First-principles data

Co2FeAl in Fm-3m, Cu substituting for Fe, 1 in 8 / DFT (r2SCAN) / energy of substitution: 1.45 eV
Li3VOF5 in P1, Sc at the vanadium position, 1 of 4 replaced / DFT (PBEsol) / energy of substitution: -2.17 eV
Y10In3Te3 (yttrium indium telluride) in P-62m, S at the Te position, 1 of 6 replaced / DFT (r2SCAN) / energy of substitution: -0.27 eV
SnGe5SeTe5 in P1, Sb at the Sn position, 1 of 4 replaced / optB88-vdW (remark: doubtful: it includes the strain energy of another functional's geometry) / energy of substitution: 1.17 eV
KCl3 (potassium trichloride) in P-1, S at the Cl position (4-fold site), 1 of 24 replaced / DFT (r2SCAN) / energy of substitution: 1.18 eV
K2NaFeO3 (potassium sodium iron oxide) in Cmme, As at the O position (next to 1 Fe), 1 of 12 replaced / DFT (PBEsol) / energy of substitution: 4.04 eV
CsCuS (cesium copper sulfide) in Cmcm, Cl at the S position, 1 of 12 replaced / MACE-MPA-0+D3(BJ) (machine-learned potential) / energy of substitution: -0.10 eV
Hf-Nb-Cr compound HfNbCr4 in F-43m, Co at the Cr position, 1 of 16 replaced / r²SCAN+rVV10 / energy of substitution: 0.11 eV
Mg2Cd4SSe5 in Pm, Te substituting for Se (site 1 of 5), 1 in 10 / DFT (LDA) / energy of substitution: 0.66 eV
Ti-Rh compound Ti3Rh in Cmcm, Nb at the Ti position (site 1 of 2), 1 of 24 replaced / BEEF-vdW (remark: doubtful: it includes the strain energy of another functional's geometry) / energy of substitution: 0.07 eV
M-type LuTaO4 in C2/c, Re substituting for Lu, 1 in 4 / mBEEF (remark: doubtful: it includes the strain energy of another functional's geometry) / energy of substitution: 10.72 eV
InGaZnO4 (IGZO) in R3m, Mg at the In position, 1 of 4 replaced / DFT (r2SCAN) / energy of substitution: -0.03 eV
B4N3P in Amm2, Si at the P position, 1 of 8 replaced / TPSS (remark: doubtful: it includes the strain energy of another functional's geometry) / energy of substitution: 2.47 eV
ordered PbS0.5Se0.5 in Pmmm, Cl at the Se position (site 2 of 2), 1 of 6 replaced / r²SCAN+SOC / energy of substitution: -0.44 eV
D022 vanadium trialuminide in I4/mmm, Zn at the Al position (site 2 of 2), 1 of 27 replaced / DFT (PBEsol) / energy of substitution: 0.29 eV
Mg-In compound Mg7In in C2/m, Zn at the In position, 1 of 4 replaced / PET-OMat-S (machine-learned potential) / energy of substitution: 0.26 eV